First-principles data

Crystal; Space group; Method; Result
Y2CuAuGe2; P3m1; r2SCAN; "PDOS(EF) of yttrium 4d orbitals per eV per atom of Y 0.27; PDOS(EF) of copper 3d orbitals per eV per atom of Cu 0.049; PDOS(EF) of gold 5d orbitals per eV per atom of Au 0.034; PDOS(EF) of germanium 4s orbitals per eV per atom of Ge 0.004; PDOS(EF) of germanium 4p orbitals per eV per atom of Ge 0.068"
Au2InGa2; P63/mmc; r2SCAN; "PDOS(EF) of gold 5d orbitals per eV per atom of Au 0.078; PDOS(EF) of indium 5s orbitals per eV per atom of In 0.076; PDOS(EF) of indium 5p orbitals per eV per atom of In 0.34; PDOS(EF) of gallium 4s orbitals per eV per atom of Ga 0.081; PDOS(EF) of gallium 4p orbitals per eV per atom of Ga 0.36"
Rb2TlSb2; C2/m; r2SCAN+rVV10; "PDOS(EF) of thallium 6s orbitals per eV per atom of Tl 0.24; PDOS(EF) of thallium 6p orbitals per eV per atom of Tl 0.28; PDOS(EF) of antimony 5s orbitals per eV per atom of Sb 0.029; PDOS(EF) of antimony 5p orbitals per eV per atom of Sb 0.78"
ScMgCu10; Pmmm; r2SCAN; "PDOS(EF) of scandium 3d orbitals per eV per atom of Sc 1.09; PDOS(EF) of copper 3d orbitals per eV per atom of Cu 0.11"
Zr2PdGe2; C2/m; r2SCAN; "PDOS(EF) of zirconium 4d orbitals per eV per atom of Zr 0.88; PDOS(EF) of palladium 4d orbitals per eV per atom of Pd 0.22; PDOS(EF) of germanium 4s orbitals per eV per atom of Ge 0.008; PDOS(EF) of germanium 4p orbitals per eV per atom of Ge 0.15"
Y8SiTe3S3; R-3m; r2SCAN+rVV10; "PDOS(EF) of yttrium 4d orbitals per eV per atom of Y 0.63; PDOS(EF) of silicon 3p orbitals per eV per atom of Si 0.078; PDOS(EF) of tellurium 5s orbitals per eV per atom of Te 0.005; PDOS(EF) of tellurium 5p orbitals per eV per atom of Te 0.082; PDOS(EF) of sulfur 3p orbitals per eV per atom of S 0.046"
Y6P2TeS3; C2/m; r2SCAN; "PDOS(EF) of yttrium 4d orbitals per eV per atom of Y 0.53; PDOS(EF) of phosphorus 3p orbitals per eV per atom of P 0.057; PDOS(EF) of tellurium 5s orbitals per eV per atom of Te 0.004; PDOS(EF) of tellurium 5p orbitals per eV per atom of Te 0.069; PDOS(EF) of sulfur 3p orbitals per eV per atom of S 0.054"
BaRu4Si4; P42/n; r2SCAN; "PDOS(EF) of barium 5d orbitals per eV per atom of Ba 0.22; PDOS(EF) of ruthenium 4d orbitals per eV per atom of Ru 0.80; PDOS(EF) of silicon 3p orbitals per eV per atom of Si 0.13"
Mg5Zr; P-1; r2SCAN; PDOS(EF) of zirconium 4d orbitals per eV per atom of Zr 1.75
Y3Mn2Ge7; Cmmm; r2SCAN; "PDOS(EF) of yttrium 4d orbitals per eV per atom of Y 0.44; PDOS(EF) of manganese 3d orbitals per eV per atom of Mn 0.73; PDOS(EF) of germanium 4s orbitals per eV per atom of Ge 0.052; PDOS(EF) of germanium 4p orbitals per eV per atom of Ge 0.25"
In4Ga2Bi; Cmmm; r2SCAN; "PDOS(EF) of indium 5s orbitals per eV per atom of In 0.14; PDOS(EF) of indium 5p orbitals per eV per atom of In 0.25; PDOS(EF) of gallium 4s orbitals per eV per atom of Ga 0.077; PDOS(EF) of gallium 4p orbitals per eV per atom of Ga 0.30; PDOS(EF) of bismuth 6s orbitals per eV per atom of Bi 0.040; PDOS(EF) of bismuth 6p orbitals per eV per atom of Bi 0.54"
TaNbMnRu; P4mm; r2SCAN; "PDOS(EF) of tantalum 5d orbitals per eV per atom of Ta 0.31; PDOS(EF) of niobium 4d orbitals per eV per atom of Nb 0.63; PDOS(EF) of manganese 3d orbitals per eV per atom of Mn 0.29; PDOS(EF) of ruthenium 4d orbitals per eV per atom of Ru 0.42"